Relaxed structures from a DFT study of these cases:
- an O vacancy with added N near the interface of amorphous HfO2 on amorphous In2O3
- an O vacancy near the interface of amorphous HfO2 on amorphous In2O3

They can include metastable forms and reference structures, such as a clean host or a free molecule. Learned potentials proposed many of the starting structures, and made any amorphous part.

A periodic cell (Hf40In52NO157, charge -1), relaxed in r2SCAN:
250
Lattice="11 0 0 0 11 0 0 0 26.2338" pbc="T T T"
O 10.893 9.508 0.015
Hf 7.725 8.16 0.202
Hf 5.576 5.506 0.316
O 9.533 7.167 0.262
O 5.852 9.492 0.256
O 10.993 4.593 0.408
O 3.892 6.479 0.532
In 9.848 0.25 0.629
O 1.075 0.85 0.573
In 1.812 5.715 0.56
O 7.742 0.887 0.747
O 2.724 3.697 0.996
O 2.802 9.685 1.121
In 5.736 0.365 1.388
In 0.767 2.932 1.421
In 4.34 8.314 1.423
O 3.785 1.289 1.596
O 6.501 7.219 1.646
O 8.671 9.352 1.666
O 9.909 2.002 1.891
In 10.721 8.335 1.896
In 7.931 2.882 2.037
O 5.577 4.63 2.098
O 1.501 7.249 2.08
In 2.126 0.162 2.451
O 6.101 2.038 2.639
In 4.19 3.088 2.697
O 1.012 4.756 2.898
O 8.257 4.744 3.011
O 0.202 10.191 3.068
O 5.624 10.174 3.212
O 1.371 1.961 3.292
In 7.484 9.179 3.325
In 6.5 5.946 3.449
O 4.253 7.509 3.398
In 10.152 5.342 3.616
O 10.018 7.462 3.737
In 2.358 6.446 3.785
In 10.283 1.431 3.913
O 8.244 2.005 4.087
O 3.498 4.522 4.176
O 7.151 7.583 4.505
O 2.679 10.562 4.495
In 6.336 0.951 4.566
O 4.342 2.005 4.644
In 1.569 3.611 4.667
O 10.423 3.422 4.757
In 4.232 9.048 4.856
O 7.898 10.435 4.927
In 0.793 9.596 5.043
O 2.236 8.047 5.279
O 6.416 5.006 5.41
In 8.296 3.578 5.522
O 1.26 5.593 5.56
In 8.95 7.52 5.649
O 10.703 0.467 5.688
O 9.228 5.491 5.671
In 4.795 3.716 5.817
In 3.198 0.869 6.132
O 6.682 2.382 6.22
O 5.095 10.685 6.15
O 1.822 2.546 6.432
O 10.362 8.888 6.465
O 4.616 7.913 6.641
In 8.984 10.543 6.663
In 10.751 4.939 7.025
In 2.619 6.722 6.988
O 4.176 5.195 7.229
In 6.016 6.334 7.155
O 7.584 7.884 7.19
O 9.617 3.099 7.412
In 0.32 1.579 7.531
O 4.204 2.337 7.461
O 1.876 10.882 7.584
In 5.995 1.361 7.88
In 5.72 9.323 7.891
O 1.571 5.006 8.121
O 7.395 10.76 8.066
O 10.081 6.451 8.317
O 10.115 0.096 8.392
In 2.961 3.594 8.56
O 7.276 5.134 8.587
O 1.685 7.678 8.562
In 0.363 9.254 8.578
O 4.691 10.942 8.992
In 8.265 7.157 9.093
O 5.935 7.624 9.107
In 8.689 3.484 9.338
O 1.496 2.143 9.352
In 2.651 0.325 9.592
O 6.607 2.376 9.604
In 0.718 6.035 9.721
O 9.551 8.854 9.683
O 10.468 4.317 9.951
In 8.613 10.798 10.001
O 4.033 4.2 10.185
In 6.025 4.478 10.182
O 1.349 9.953 10.411
O 9.307 1.799 10.615
O 6.657 9.998 10.804
In 5.564 0.805 10.867
In 0.34 2.84 11.101
O 7.912 7.299 11.18
O 3.551 7.422 11.215
In 5.659 8.001 11.168
O 3.588 1.143 11.313
O 7.831 4.259 11.288
O 0.444 7.14 11.434
O 1.663 4.727 11.52
O 5.73 5.898 11.728
In 9.679 8.266 11.81
In 1.983 8.593 11.864
In 3.649 5.43 11.985
O 9.02 10.285 12.053
In 8.279 2.583 12.43
O 6.728 1.188 12.49
In 7.656 5.855 12.745
O 0.955 1.583 12.757
O 10.221 3.673 12.86
In 0.215 5.5 12.94
In 3.028 2.257 13.025
O 4.464 3.708 13.109
O 5.822 8.688 13.178
In 7.173 10.264 13.228
O 0.208 9.011 13.273
O 9.486 6.781 13.399
O 3.126 9.082 13.519
In 10.381 10.899 13.489
O 9.263 1.579 14.026
O 3.947 6.101 14.145
O 7.217 3.493 14.156
O 1.599 3.936 14.21
O 3.678 1.071 14.581
Hf 0.134 2.648 14.592
O 6.705 6.017 14.583
O 8.822 9.403 14.632
O 0.766 6.42 14.742
Hf 5.402 4.316 14.812
Hf 4.526 8.153 14.762
In 2.289 10.451 14.826
O 6.89 0.368 15.15
Hf 10.46 8.015 15.137
O 0.522 0.548 15.164
Hf 2.435 5.515 15.513
Hf 7.93 2.22 15.626
O 9.697 3.65 15.644
O 1.19 8.819 15.706
O 6.288 8.473 15.783
O 3.594 3.871 15.93
N 3.864 9.738 16.132
Hf 4.887 0.555 16.202
O 5.928 2.676 16.259
O 9.222 6.54 16.253
Hf 7.161 6.846 16.447
O 3.376 7.136 16.354
Hf 8.08 10.07 16.483
O 9.146 0.832 16.59
O 0.903 2.472 16.602
O 5.705 5.39 16.719
O 10.024 9.329 16.887
Hf 9.418 4.75 17.281
Hf 2.397 8.616 17.308
Hf 0.094 0.799 17.407
O 1.744 5.069 17.372
O 8.07 3.247 17.487
O 6.302 10.773 17.503
O 3.651 1.205 17.643
Hf 2.585 3.139 17.646
O 7.82 8.377 17.782
O 1.462 10.42 17.934
Hf 6.256 4.003 17.989
O 0.687 7.498 18.126
O 7.673 5.628 18.248
O 4.412 3.48 18.554
O 10.62 4.481 18.799
Hf 9.994 8.62 18.812
O 8.519 10.384 18.827
O 10.079 1.593 19.043
O 1.494 1.698 18.963
Hf 6.602 9.688 19.12
O 3.152 9.043 19.231
Hf 1.232 5.867 19.333
Hf 2.918 0.169 19.362
O 5.839 7.856 19.385
O 2.139 3.909 19.64
O 3.187 6.239 19.615
O 9.093 7.201 19.9
O 4.966 10.731 19.898
Hf 0.249 2.96 20.133
O 6.156 4.483 20.087
Hf 7.168 6.418 20.195
O 10.528 9.916 20.266
Hf 8.962 0.605 20.424
Hf 4.094 3.712 20.515
Hf 4.04 7.681 20.513
O 7.221 1.808 20.595
O 0.534 7.441 20.654
O 3.687 1.73 20.772
O 7.192 10.258 21.062
O 0.298 4.934 21.196
O 1.952 10.774 21.226
O 9.596 2.506 21.349
O 8.437 5.155 21.302
Hf 5.618 0.799 21.501
O 5.507 6.653 21.52
Hf 0.873 9.115 21.729
Hf 7.461 3.501 21.825
Hf 9.923 6.548 21.827
O 1.103 2.487 22.003
O 3.204 4.735 22.004
O 7.821 7.62 21.983
O 5.383 2.874 22.145
O 2.814 8.071 22.065
O 9.342 0.135 22.378
O 10.036 8.539 22.643
O 4.286 10.952 22.734
Hf 2.486 1.079 22.824
Hf 8.061 9.572 22.88
Hf 1.328 4.465 23.022
O 6.486 4.78 23.222
O 0.658 6.475 23.227
Hf 10.249 1.801 23.282
Hf 6.524 6.803 23.366
O 6.815 0.317 23.544
O 8.222 2.775 23.509
Hf 4.463 4.403 23.616
O 6.182 8.831 23.649
O 0.831 0.612 23.829
O 3.015 2.83 23.827
O 1.18 9.052 23.823
O 9.21 6.298 23.891
O 10.763 3.67 24.01
O 4.595 6.436 23.989
Hf 2.655 7.321 24.015
O 2.509 5.242 24.522
Hf 5.056 10.318 24.532
Hf 10.493 7.883 24.678
O 8.605 9.031 24.8
O 3.158 0.434 24.872
O 3.552 8.922 24.919
O 9.384 1.135 25.026
Hf 7.454 1.77 25.096
In 9.406 4.764 25.323
O 6.913 6.565 25.425
O 4.986 3.896 25.52
O 5.499 1.147 25.586
O 1.3 7.399 25.612
Hf 1.804 10.092 25.56
In 3.552 2.252 25.879
O 7.852 3.606 26.182

A periodic cell (Hf40In52NO157, charge +1), relaxed in r2SCAN:
250
Lattice="11 0 0 0 11 0 0 0 26.2338" pbc="T T T"
O 10.886 9.5 0.01
Hf 7.715 8.149 0.22
Hf 5.541 5.518 0.302
O 9.524 7.168 0.288
O 5.836 9.487 0.256
O 10.959 4.585 0.412
O 3.852 6.481 0.518
O 1.056 0.848 0.568
In 1.777 5.704 0.618
In 9.827 0.234 0.656
O 7.722 0.883 0.757
O 2.7 3.696 0.98
O 2.785 9.705 1.117
In 5.712 0.363 1.389
In 0.746 2.913 1.395
In 4.301 8.315 1.409
O 3.77 1.299 1.583
O 6.463 7.208 1.62
O 8.662 9.366 1.66
O 9.894 2.002 1.897
In 10.725 8.348 1.897
In 7.912 2.873 2.032
O 5.556 4.635 2.077
O 1.517 7.279 2.09
In 2.115 0.174 2.454
O 6.083 2.039 2.642
In 4.18 3.092 2.686
O 0.986 4.773 2.88
O 8.189 4.704 3.121
O 0.187 10.208 3.056
O 5.601 10.182 3.218
O 1.351 1.976 3.284
In 7.483 9.228 3.326
In 6.383 6.007 3.443
O 4.276 7.488 3.393
In 10.125 5.366 3.582
O 10.024 7.477 3.727
In 2.356 6.457 3.787
In 10.276 1.462 3.931
O 8.236 1.994 4.074
O 3.487 4.535 4.153
O 7.151 7.612 4.471
O 2.666 10.579 4.498
In 6.316 0.968 4.573
O 4.32 2.022 4.642
In 1.57 3.617 4.642
O 10.414 3.459 4.802
In 4.223 9.065 4.833
O 7.881 10.457 4.941
In 0.777 9.601 5.021
O 2.23 8.065 5.259
In 8.193 3.682 5.355
O 6.343 5.069 5.398
O 1.282 5.603 5.546
O 9.193 5.525 5.639
In 8.933 7.552 5.629
O 10.723 0.491 5.697
In 4.761 3.735 5.813
In 3.195 0.883 6.139
O 5.087 10.707 6.14
O 6.674 2.448 6.193
O 1.836 2.579 6.435
O 10.353 8.907 6.457
O 4.594 7.938 6.622
In 8.998 10.579 6.653
In 10.744 4.909 6.915
In 2.602 6.745 6.97
O 4.14 5.215 7.239
In 5.981 6.365 7.152
O 7.556 7.914 7.163
In 0.33 1.62 7.549
O 4.213 2.352 7.464
O 9.713 3.126 7.535
O 1.888 10.923 7.629
In 5.722 9.38 7.834
In 6.03 1.432 7.884
O 7.406 10.81 8.046
O 1.512 4.998 8.127
O 10.009 6.357 8.268
O 10.131 0.12 8.396
In 2.946 3.621 8.522
O 1.645 7.698 8.531
O 7.26 5.169 8.606
In 0.398 9.331 8.568
In 8.254 7.187 9.044
O 4.72 10.989 9.01
O 5.905 7.683 9.064
O 1.503 2.176 9.392
In 8.768 3.607 9.388
In 2.685 0.364 9.628
O 6.642 2.401 9.63
In 0.634 6.102 9.636
O 9.563 8.853 9.637
In 8.646 10.851 9.966
O 4.051 4.148 10.162
In 6.041 4.468 10.181
O 10.419 4.488 10.291
O 1.388 9.966 10.43
O 9.344 1.866 10.627
O 6.731 10.062 10.819
In 5.604 0.848 10.868
In 0.377 2.817 11.141
O 7.874 7.302 11.134
In 5.666 8.016 11.091
O 3.558 7.383 11.197
O 3.626 1.133 11.38
O 7.802 4.298 11.361
O 0.427 7.174 11.397
O 1.669 4.685 11.609
O 5.671 5.902 11.739
In 9.652 8.278 11.748
In 2.013 8.574 11.849
In 3.616 5.363 11.88
O 9.132 10.302 11.994
O 6.745 1.246 12.523
In 8.311 2.621 12.458
In 0.042 5.49 12.748
O 0.947 1.495 12.794
In 7.558 5.922 12.768
O 10.246 3.602 12.951
In 3.057 2.131 13.14
O 5.964 8.692 13.073
O 4.369 3.756 13.21
In 7.275 10.317 13.176
O 9.412 6.835 13.359
O 0.341 8.97 13.378
O 3.23 8.966 13.496
In 10.452 10.857 13.479
O 9.261 1.524 14.039
O 1.664 3.708 14.226
O 7.226 3.584 14.254
O 3.841 6.186 14.517
O 3.663 0.821 14.648
Hf 0.118 2.53 14.624
O 0.63 6.224 14.638
O 6.47 6.165 14.564
Hf 4.764 8.092 14.586
O 8.927 9.464 14.553
Hf 5.37 4.321 14.882
In 2.261 10.147 14.9
O 6.928 0.372 15.139
Hf 10.481 7.935 15.097
O 0.58 0.403 15.224
Hf 2.268 5.262 15.362
Hf 7.959 2.189 15.636
O 9.719 3.587 15.682
O 6.58 8.558 15.652
O 1.363 8.41 15.84
O 3.598 3.765 15.959
N 4.035 9.567 16.057
Hf 4.963 0.61 16.221
O 9.136 6.478 16.192
O 5.923 2.594 16.292
Hf 8.089 10.009 16.422
Hf 7.146 6.854 16.489
O 9.195 0.796 16.589
O 0.916 2.425 16.622
O 4.1 8.211 16.71
O 5.706 5.349 16.765
O 10.023 9.192 16.815
Hf 9.4 4.712 17.284
O 1.785 5.126 17.289
Hf 0.122 0.751 17.422
O 8.068 3.205 17.508
O 6.299 10.709 17.469
O 3.64 1.141 17.633
Hf 2.6 3.119 17.668
Hf 2.231 8.426 17.665
O 7.805 8.339 17.831
O 1.473 10.298 17.941
Hf 6.274 3.962 18.043
O 0.53 7.426 18.219
O 7.674 5.599 18.277
O 4.431 3.391 18.59
O 10.644 4.429 18.765
Hf 9.848 8.611 18.807
O 8.515 10.373 18.798
O 1.525 1.676 18.974
O 10.111 1.544 19.055
Hf 6.585 9.693 19.132
O 3.022 6.572 19.265
Hf 2.962 0.191 19.431
Hf 1.152 5.823 19.41
O 5.831 7.871 19.447
O 3.177 9.144 19.389
O 2.175 3.95 19.622
O 9.096 7.157 19.927
O 5.024 10.812 19.889
O 6.148 4.451 20.105
Hf 0.257 2.915 20.153
Hf 7.159 6.397 20.23
O 10.493 9.85 20.263
Hf 8.971 0.577 20.436
Hf 4.021 7.643 20.539
O 7.239 1.789 20.605
Hf 4.13 3.616 20.559
O 0.564 7.366 20.744
O 3.648 1.688 20.844
O 7.223 10.233 21.059
O 0.283 4.879 21.195
O 8.438 5.123 21.308
O 1.902 10.765 21.25
O 9.608 2.468 21.353
O 5.477 6.6 21.523
Hf 5.675 0.758 21.574
Hf 0.855 9.088 21.75
Hf 7.477 3.473 21.847
O 3.231 4.763 21.935
Hf 9.912 6.514 21.873
O 1.112 2.458 22
O 7.806 7.588 21.987
O 2.811 8.025 22.087
O 5.402 2.826 22.161
O 9.356 0.102 22.385
O 10.023 8.506 22.66
O 4.274 10.894 22.725
Hf 2.494 1.048 22.833
Hf 8.068 9.541 22.892
Hf 1.337 4.427 23.033
O 6.48 4.762 23.215
Hf 10.251 1.761 23.305
O 0.626 6.414 23.262
Hf 6.529 6.782 23.393
O 6.803 0.31 23.506
O 8.242 2.766 23.528
Hf 4.455 4.411 23.616
O 6.177 8.817 23.64
O 3.007 2.836 23.79
O 1.168 9.017 23.837
O 0.835 0.587 23.857
O 9.174 6.274 23.904
O 10.779 3.635 24.015
O 4.606 6.431 24.023
Hf 2.645 7.301 24.052
O 2.534 5.22 24.49
Hf 5.044 10.289 24.543
Hf 10.481 7.857 24.708
O 8.589 9.007 24.807
O 3.162 0.44 24.863
O 3.533 8.918 24.937
O 9.369 1.096 25.033
Hf 7.447 1.761 25.114
In 9.396 4.724 25.305
O 6.917 6.547 25.429
O 4.984 3.884 25.506
O 5.498 1.129 25.572
O 1.278 7.349 25.627
Hf 1.781 10.116 25.554
In 3.551 2.259 25.868
O 7.848 3.581 26.185

A periodic cell (Hf40In52NO157, charge +2, net moment 1 μB), relaxed in r2SCAN:
250
Lattice="11 0 0 0 11 0 0 0 26.2338" pbc="T T T"
O 10.881 9.483 0.03
Hf 7.698 8.138 0.242
Hf 5.566 5.491 0.338
O 9.499 7.14 0.28
O 5.819 9.465 0.266
O 10.977 4.559 0.448
O 3.869 6.455 0.517
In 9.816 0.227 0.633
O 1.058 0.826 0.568
O 7.725 0.867 0.731
In 1.78 5.702 0.672
O 2.718 3.689 0.982
O 2.795 9.694 1.117
In 5.727 0.345 1.4
In 0.77 2.885 1.405
In 4.294 8.286 1.436
O 3.781 1.285 1.591
O 6.485 7.169 1.644
O 8.663 9.338 1.682
O 9.907 1.972 1.89
In 10.72 8.345 1.934
In 7.939 2.863 2.054
O 5.568 4.606 2.107
O 1.532 7.303 2.117
In 2.138 0.154 2.47
O 6.108 2.019 2.642
In 4.189 3.065 2.712
O 1.048 4.798 2.902
O 8.252 4.712 3.058
O 0.205 10.2 3.094
O 5.629 10.161 3.228
O 1.388 1.964 3.287
O 4.254 7.494 3.413
In 7.485 9.169 3.352
In 6.49 5.926 3.463
In 10.16 5.327 3.613
In 2.359 6.451 3.835
O 10.034 7.447 3.756
In 10.302 1.406 3.912
O 8.264 1.974 4.09
O 3.513 4.501 4.195
O 7.161 7.56 4.515
O 2.695 10.543 4.501
In 6.353 0.937 4.564
O 4.357 1.979 4.651
O 10.445 3.413 4.733
In 1.584 3.607 4.673
In 4.25 9.029 4.874
O 7.909 10.417 4.945
In 0.814 9.586 5.061
O 2.252 8.043 5.345
O 6.424 4.989 5.419
In 8.314 3.57 5.493
O 1.295 5.578 5.605
O 10.733 0.462 5.703
O 9.252 5.473 5.695
In 8.966 7.502 5.657
In 4.813 3.69 5.822
In 3.219 0.854 6.125
O 6.707 2.373 6.218
O 5.119 10.659 6.162
O 1.85 2.558 6.464
O 10.383 8.873 6.489
O 4.637 7.874 6.659
In 9.012 10.543 6.658
In 10.778 4.925 7.042
In 6.043 6.295 7.146
In 2.641 6.723 7.054
O 7.604 7.856 7.206
O 4.194 5.158 7.268
O 9.661 3.067 7.41
In 0.347 1.558 7.538
O 4.232 2.288 7.47
O 1.9 10.859 7.584
In 6.026 1.315 7.853
In 5.776 9.282 7.862
O 7.435 10.727 8.074
O 1.59 5.032 8.175
O 10.126 6.485 8.314
O 10.149 0.059 8.406
In 2.974 3.581 8.501
O 7.303 5.104 8.593
In 0.349 9.213 8.571
O 1.752 7.696 8.703
O 4.747 10.888 9
In 8.293 7.118 9.104
O 5.967 7.586 9.112
In 8.704 3.421 9.309
O 1.548 2.125 9.377
In 2.696 0.294 9.548
O 6.67 2.319 9.592
In 0.678 6.035 9.759
O 9.577 8.807 9.757
O 10.451 4.313 9.92
In 8.667 10.756 9.998
O 4.072 4.033 10.194
In 6.061 4.424 10.17
O 1.314 10.004 10.443
O 9.38 1.748 10.643
In 5.655 0.743 10.834
O 6.772 9.971 10.837
In 0.392 2.893 11.071
In 5.788 7.928 11.146
O 7.908 7.216 11.22
O 3.664 0.887 11.346
O 7.861 4.221 11.27
O 3.696 7.336 11.347
O 1.623 4.752 11.517
O 0.447 7.159 11.514
In 2.069 8.517 11.628
O 5.732 5.771 11.801
In 3.636 5.256 11.906
In 9.645 8.227 11.89
O 9.057 10.273 12.118
In 8.324 2.564 12.383
O 6.723 1.216 12.535
O 1.04 1.613 12.742
O 10.253 3.647 12.849
In 7.638 5.749 12.836
In 3.154 1.985 12.999
In 0.199 5.509 13.02
O 5.806 8.757 13.116
In 10.587 0.045 13.233
O 4.432 3.536 13.155
In 7.224 10.286 13.265
O 9.437 6.721 13.443
O 2.953 8.897 13.468
O 0.064 9.043 13.49
O 9.295 1.587 14.012
O 3.797 5.897 14.063
O 7.266 3.793 14.172
O 1.493 4.047 14.27
Hf 4.486 7.843 14.345
O 6.361 6.385 14.546
O 3.646 0.806 14.648
Hf 0.154 2.646 14.62
Hf 5.301 4.387 14.782
O 8.507 9.168 14.824
In 2.233 10.27 14.785
O 0.674 6.492 14.867
O 0.558 0.516 15.107
O 6.991 0.459 15.164
Hf 10.401 8.091 15.216
Hf 2.33 5.515 15.54
Hf 8.001 2.327 15.559
O 9.723 3.688 15.654
N 4.651 9.598 15.715
O 3.571 3.856 15.937
O 5.64 8.69 15.879
O 1.26 8.89 15.915
O 5.925 2.7 16.145
Hf 5.038 0.787 16.194
O 9.054 6.545 16.209
O 3.296 7.241 16.219
Hf 7.087 6.931 16.462
Hf 8.139 10.231 16.549
O 9.227 0.964 16.599
O 0.932 2.418 16.593
O 5.666 5.396 16.692
O 10.001 9.349 16.954
Hf 9.368 4.803 17.275
Hf 0.138 0.737 17.431
O 8.019 3.303 17.446
O 1.708 5.027 17.382
O 3.58 0.993 17.533
O 6.321 10.943 17.538
Hf 2.568 3.131 17.638
Hf 2.195 8.283 17.576
O 7.492 8.517 17.561
Hf 6.224 4.039 17.992
O 0.49 7.324 18.056
O 7.601 5.712 18.204
O 1.285 10.195 18.207
O 4.44 3.287 18.538
O 10.569 4.431 18.774
O 8.54 10.321 18.841
O 1.539 1.676 18.932
Hf 10.103 8.722 18.977
O 3.368 9.119 19.042
O 10.122 1.516 19.054
Hf 6.566 9.732 19.124
O 2.964 6.595 19.294
Hf 2.933 0.137 19.397
Hf 1.13 5.79 19.38
O 5.838 7.897 19.394
O 2.169 3.935 19.616
O 8.957 7.375 19.843
O 6.102 4.508 20.043
O 4.985 10.756 19.955
Hf 0.245 2.913 20.126
Hf 7.115 6.455 20.234
Hf 8.95 0.597 20.474
Hf 4.125 3.595 20.525
Hf 4.008 7.731 20.474
O 10.476 10.005 20.454
O 7.215 1.815 20.607
O 0.416 7.543 20.558
O 3.642 1.677 20.824
O 0.276 4.943 21.149
O 7.216 10.244 21.061
O 8.455 5.16 21.217
O 1.972 10.706 21.22
O 9.602 2.493 21.336
O 5.427 6.695 21.477
Hf 5.666 0.771 21.594
Hf 7.474 3.514 21.823
Hf 0.855 9.123 21.826
O 3.227 4.741 21.899
Hf 9.867 6.575 21.861
O 1.109 2.487 21.965
O 7.795 7.566 22.02
O 2.762 8.07 22.011
O 5.393 2.855 22.138
O 9.262 0.176 22.445
O 9.989 8.541 22.689
O 4.262 10.926 22.748
Hf 2.495 1.073 22.813
Hf 8.041 9.574 22.917
Hf 1.328 4.462 22.98
O 6.455 4.829 23.127
O 0.681 6.502 23.114
Hf 10.242 1.805 23.302
Hf 6.437 6.835 23.394
O 6.776 0.337 23.522
O 8.21 2.809 23.511
Hf 4.433 4.419 23.587
O 6.146 8.863 23.621
O 0.812 0.58 23.77
O 3.019 2.832 23.777
O 9.262 6.267 23.901
O 4.536 6.461 23.948
O 1.152 9.026 23.879
O 10.78 3.685 23.989
Hf 2.6 7.305 24.025
O 2.511 5.222 24.439
Hf 5.017 10.309 24.564
Hf 10.456 7.875 24.73
O 8.562 9.023 24.831
O 3.133 0.461 24.869
O 3.508 8.923 24.922
O 9.382 1.175 25.044
Hf 7.438 1.796 25.116
In 9.418 4.746 25.35
O 6.875 6.566 25.405
O 5.002 3.904 25.472
O 5.49 1.14 25.59
O 1.24 7.275 25.606
Hf 1.789 10.126 25.587
In 3.573 2.271 25.871
O 7.839 3.608 26.197

A periodic cell (Hf40In52NO157, charge +2, net moment 1 μB), relaxed in r2SCAN:
250
Lattice="11 0 0 0 11 0 0 0 26.2338" pbc="T T T"
O 10.871 9.502 0.003
Hf 7.705 8.148 0.227
Hf 5.558 5.501 0.312
O 9.514 7.169 0.289
O 5.817 9.483 0.257
O 10.953 4.586 0.416
O 3.861 6.461 0.504
O 1.044 0.849 0.563
In 1.78 5.697 0.601
In 9.813 0.237 0.659
O 7.708 0.889 0.755
O 2.692 3.693 0.978
O 2.771 9.71 1.11
In 5.699 0.36 1.392
In 0.737 2.912 1.396
In 4.274 8.303 1.384
O 3.76 1.299 1.583
O 6.464 7.19 1.606
O 8.658 9.375 1.654
O 9.885 2.003 1.903
In 10.735 8.347 1.888
In 7.901 2.876 2.032
O 5.557 4.625 2.087
O 1.533 7.275 2.073
In 2.107 0.177 2.454
O 6.077 2.034 2.644
In 4.177 3.088 2.689
O 0.98 4.771 2.885
O 8.177 4.707 3.136
O 0.19 10.201 3.05
O 5.602 10.191 3.231
O 1.341 1.977 3.287
In 7.492 9.256 3.327
In 6.341 6.038 3.443
O 4.288 7.481 3.378
In 10.12 5.37 3.573
O 10.04 7.48 3.718
In 2.358 6.452 3.775
In 10.27 1.476 3.946
O 8.232 2.004 4.072
O 3.487 4.538 4.151
O 7.155 7.63 4.455
O 2.67 10.585 4.502
In 6.317 0.977 4.58
O 4.32 2.028 4.647
In 1.573 3.615 4.642
O 10.412 3.47 4.831
In 4.23 9.071 4.816
O 7.894 10.471 4.946
In 0.781 9.598 5.012
O 2.239 8.065 5.241
In 8.159 3.726 5.303
O 6.325 5.093 5.39
O 1.298 5.605 5.549
O 9.191 5.541 5.642
In 8.935 7.568 5.606
O 10.74 0.498 5.704
In 4.756 3.741 5.816
In 3.205 0.888 6.143
O 5.097 10.718 6.139
O 6.678 2.475 6.192
O 1.853 2.588 6.441
O 10.362 8.906 6.457
O 4.6 7.947 6.609
In 9.02 10.587 6.655
In 10.757 4.901 6.889
In 2.612 6.751 6.954
In 5.983 6.375 7.147
O 7.56 7.925 7.147
O 4.145 5.223 7.247
O 4.225 2.357 7.475
In 0.356 1.631 7.567
O 9.784 3.142 7.612
O 1.906 10.933 7.651
In 5.735 9.398 7.809
In 6.054 1.456 7.89
O 7.427 10.827 8.046
O 1.513 5.004 8.14
O 9.989 6.291 8.296
O 10.156 0.128 8.403
In 2.96 3.637 8.526
O 1.653 7.711 8.514
O 7.266 5.178 8.615
In 0.433 9.36 8.571
In 8.259 7.203 9.019
O 5.913 7.703 9.046
O 4.748 10.995 9.02
O 1.536 2.182 9.421
In 8.845 3.706 9.416
In 2.716 0.365 9.642
In 0.643 6.145 9.619
O 9.584 8.853 9.614
O 6.648 2.392 9.656
In 8.674 10.881 9.954
O 4.064 4.15 10.174
In 6.057 4.447 10.179
O 10.459 4.572 10.424
O 1.426 9.959 10.455
O 9.39 1.907 10.629
O 6.779 10.078 10.835
In 5.63 0.855 10.872
O 7.889 7.298 11.116
In 5.698 8.008 11.065
In 0.424 2.827 11.162
O 3.601 7.396 11.265
O 3.652 1.062 11.428
O 7.83 4.307 11.36
O 0.472 7.203 11.408
O 1.719 4.651 11.681
In 9.67 8.277 11.704
O 5.694 5.886 11.752
In 3.646 5.343 11.91
In 2.059 8.588 11.891
O 9.188 10.301 11.974
In 8.345 2.627 12.447
O 6.777 1.258 12.533
In 0.041 5.488 12.702
O 0.97 1.478 12.819
In 7.585 5.926 12.759
O 10.271 3.595 12.986
O 6.016 8.679 13.042
In 7.314 10.324 13.14
In 3.074 2.071 13.166
O 4.413 3.659 13.21
O 9.43 6.864 13.344
O 0.426 9.01 13.443
In 10.471 10.864 13.477
O 3.286 8.913 13.606
O 9.274 1.52 14.04
O 7.247 3.628 14.265
O 1.698 3.672 14.255
O 3.869 6.092 14.415
O 6.449 6.215 14.546
Hf 4.884 7.968 14.515
O 8.913 9.464 14.539
Hf 0.136 2.523 14.638
O 0.637 6.22 14.613
O 3.651 0.695 14.692
Hf 5.365 4.34 14.852
In 2.203 10.085 14.912
O 6.939 0.391 15.134
Hf 10.475 7.923 15.096
O 0.578 0.393 15.25
Hf 2.264 5.255 15.339
Hf 7.994 2.203 15.617
O 9.729 3.576 15.695
O 6.543 8.547 15.662
O 1.357 8.379 15.879
O 3.621 3.765 15.962
Hf 5.011 0.766 16.201
O 9.131 6.464 16.174
N 3.954 9.218 16.202
O 5.922 2.59 16.276
Hf 8.076 10.023 16.41
Hf 7.16 6.85 16.511
O 9.19 0.798 16.59
O 0.919 2.421 16.633
O 4.018 7.922 16.657
O 5.723 5.342 16.753
O 9.998 9.186 16.797
Hf 9.396 4.708 17.287
O 1.773 5.116 17.264
Hf 0.127 0.745 17.437
O 6.185 10.642 17.406
O 8.048 3.21 17.498
O 3.628 1.106 17.595
Hf 2.585 3.142 17.666
Hf 2.196 8.367 17.728
O 7.793 8.345 17.818
O 1.437 10.268 17.983
Hf 6.272 3.98 18.065
O 0.462 7.409 18.221
O 7.677 5.608 18.282
O 4.434 3.356 18.587
O 10.633 4.422 18.765
Hf 9.81 8.623 18.802
O 8.458 10.403 18.764
O 1.532 1.686 18.969
O 10.11 1.538 19.057
Hf 6.543 9.711 19.122
O 2.947 6.637 19.224
O 3.249 9.158 19.339
Hf 2.96 0.197 19.426
Hf 1.107 5.821 19.431
O 5.816 7.88 19.424
O 2.172 3.972 19.613
O 9.072 7.179 19.933
O 5.026 10.867 19.875
O 6.123 4.475 20.099
Hf 0.249 2.908 20.159
Hf 7.145 6.414 20.247
O 10.44 9.86 20.26
Hf 8.949 0.582 20.433
Hf 3.998 7.646 20.533
O 7.224 1.805 20.602
Hf 4.117 3.61 20.561
O 0.542 7.377 20.748
O 3.62 1.693 20.854
O 7.205 10.234 21.05
O 0.265 4.877 21.193
O 1.889 10.755 21.226
O 9.597 2.465 21.349
O 8.429 5.125 21.295
O 5.455 6.625 21.506
Hf 5.67 0.768 21.587
Hf 0.823 9.101 21.755
Hf 7.468 3.482 21.853
O 3.22 4.774 21.922
Hf 9.892 6.519 21.884
O 1.102 2.461 21.993
O 7.788 7.581 21.996
O 2.788 8.044 22.065
O 5.389 2.833 22.158
O 9.332 0.108 22.383
O 10 8.51 22.663
O 4.259 10.893 22.716
Hf 2.483 1.049 22.823
Hf 8.05 9.547 22.893
Hf 1.326 4.426 23.034
O 6.458 4.782 23.194
O 0.625 6.417 23.249
Hf 10.236 1.76 23.308
Hf 6.492 6.8 23.4
O 6.788 0.322 23.502
O 8.228 2.78 23.533
Hf 4.437 4.417 23.615
O 6.154 8.834 23.627
O 0.819 0.581 23.838
O 2.992 2.84 23.779
O 1.15 9.019 23.832
O 9.18 6.271 23.908
O 10.77 3.634 24.014
O 4.572 6.444 23.99
Hf 2.62 7.306 24.039
O 2.521 5.22 24.489
Hf 5.024 10.294 24.544
Hf 10.465 7.861 24.712
O 8.567 9.005 24.804
O 3.146 0.447 24.853
O 3.513 8.921 24.932
O 9.353 1.102 25.034
Hf 7.43 1.769 25.118
In 9.39 4.723 25.311
O 6.902 6.554 25.416
O 4.98 3.883 25.495
O 5.484 1.128 25.573
O 1.265 7.348 25.621
Hf 1.765 10.123 25.551
In 3.542 2.26 25.866
O 7.827 3.596 26.19
